DFT results

| Compound | Space group | Functional | Remark | Result |
|---|---|---|---|---|
| CaPtO3 | P6_322 | SevenNet-0 (machine-learned potential) | - | C44 33.85 GPa; max. Γ phonon freq. (computed cell) 613.3 cm⁻¹; Poisson's ratio νH in the Hill approximation 0.348; vL (polycrystal) 4.431 km/s; transverse wave speed cT in a polycrystalline solid 2.138 km/s; elastic Debye temperature θD 295.4 K |
| YAuSi | P-6m2 | SevenNet-0 (machine-learned potential) | - | C44 22.36 GPa; Poisson's ratio νH in the Hill approximation 0.397; vL (polycrystal) 3.920 km/s; transverse wave speed cT in a polycrystalline solid 1.623 km/s; elastic Debye temperature θD 198.2 K |
| ZrTiSn | I4/mmm | DFT-r2SCAN | doubtful | C44 54.15 GPa; largest local spin magnetic moment μ_spin 0.979 μ_B; Poisson's ratio νH in the Hill approximation 0.292 |
| Rb2AsOF5 | I4mm | SevenNet-0 (machine-learned potential) | - | C44 7.56 GPa; Poisson's ratio νH in the Hill approximation 0.291; vL (polycrystal) 2.650 km/s; transverse wave speed cT in a polycrystalline solid 1.438 km/s; elastic Debye temperature θD 180.2 K |
| Ta4WRu | P4/mmm | PET-OMat-S (machine-learned potential) | - | C44 85.80 GPa; Poisson's ratio νH in the Hill approximation 0.331; vL (polycrystal) 4.522 km/s; transverse wave speed cT in a polycrystalline solid 2.271 km/s; elastic Debye temperature θD 294.5 K |
| MgGa2HfO6 | R3 | MACE-MPA-0 (machine-learned potential) | - | C44 61.80 GPa; Poisson's ratio νH in the Hill approximation 0.307; vL (polycrystal) 6.132 km/s; transverse wave speed cT in a polycrystalline solid 3.237 km/s; elastic Debye temperature θD 486.8 K |
| Al2S3 | R-3c | DFT-r2SCAN | - | C44 53.94 GPa; Poisson's ratio νH in the Hill approximation 0.262; vL (polycrystal) 8.027 km/s; transverse wave speed cT in a polycrystalline solid 4.560 km/s; elastic Debye temperature θD 585.0 K |
| HgHfTiAg | Cmm2 | MACE-MPA-0 (machine-learned potential) | - | C44 54.21 GPa; Poisson's ratio νH in the Hill approximation 0.331; vL (polycrystal) 3.466 km/s; transverse wave speed cT in a polycrystalline solid 1.744 km/s; elastic Debye temperature θD 215.5 K |